Calculated properties

With PBEsol, we obtain for Li$_{2}$AuSn [No. 216] an enthalpy of formation of -0.56 eV per atom.
With PBE, we obtain for NbMo$_{2}$B$_{6}$ [No. 166] an enthalpy of formation of -0.46 eV per atom.
Calculations on MgZnAl$_{4}$O$_{8}$ [No. 216] with LAK (remark: doubtful: it includes the strain energy of another functional's geometry) yield an enthalpy of formation of -3.13 eV per atom.
Calculations on TiMoN$_{2}$ [No. 187] with PET-OMat-S (machine-learned potential) yield an enthalpy of formation of -1.09 eV per atom.
Calculations on VRuN [No. 129] with LDA yield an enthalpy of formation of -0.84 eV per atom.
With PBEsol, we obtain for GaAl2P2As [I-4m2] an enthalpy of formation of -0.46 eV per atom.
With PET-OMat-S (machine-learned potential), we obtain for CuNiAl$_{3}$ [No. 156] an enthalpy of formation of -0.43 eV per atom.
Calculations on beta-lithium antimonide with r2SCAN yield an enthalpy of formation of -0.75 eV per atom.
Calculations on Na$_{2}$LiY$_{3}$S$_{6}$ [No. 12] with PBEsol yield an enthalpy of formation of -1.89 eV per atom.
Calculations on L12 Ag$_{3}$Au [No. 221] with SCAN (remark: doubtful: it includes the strain energy of another functional's geometry) yield an enthalpy of formation of -0.07 eV per atom.
With LAK, we obtain for antiperovskite Sr$_{3}$PbO [No. 221] an enthalpy of formation of -1.61 eV per atom.
Calculations on Ti2VCN2 [I4mm] with PBEsol yield an enthalpy of formation of -1.37 eV per atom.
Calculations on delafossite PtCoO$_{2}$ with r2SCAN yield an enthalpy of formation of -1.10 eV per atom.
Calculations on NbMo$_{2}$CN$_{2}$ [No. 187] with r2SCAN yield an enthalpy of formation of -0.71 eV per atom.
With PET-OMat-S (machine-learned potential), we obtain for Ti$_{2}$HfCN$_{2}$ [No. 139] an enthalpy of formation of -1.47 eV per atom.
Calculations on Pt7Sb [Fm-3m] with vdW-DF2 yield an enthalpy of formation of -0.02 eV per atom.
With PBEsol, we obtain for WTaCSi [P3m1] an enthalpy of formation of -0.21 eV per atom.
With PET-OMat-S (machine-learned potential), we obtain for AuAg$_{2}$In [No. 156] (remark: doubtful: it relaxed to a cell whose proportions differ from the given one's by over 8%) an enthalpy of formation of 0.00 eV per atom.
Calculations on NbRu$_{2}$Ta [No. 225] with LDA yield an enthalpy of formation of -0.19 eV per atom.
With r2SCAN, we obtain for TiTaW$_{2}$ [No. 99] an enthalpy of formation of 0.00 eV per atom.
Calculations on Cs4IBr3 [Im-3m] with PET-OMAD-S (machine-learned potential) yield an enthalpy of formation of -1.82 eV per atom.
With PET-MAD-S 1.6 (machine-learned potential), we obtain for TiMoGe$_{2}$ [No. 99] an enthalpy of formation of -0.30 eV per atom.
With PBE, we obtain for NiCuAl2 [P4/mmm] an enthalpy of formation of -0.47 eV per atom.
Calculations on Mg$_{4}$AgAu$_{3}$ [No. 229] with PBEsol yield an enthalpy of formation of -0.52 eV per atom.